First-principles data

According to r2SCAN, orthorhombic Cu3Al (space group #47) has a states at the Fermi level of 0.27 per eV per atom.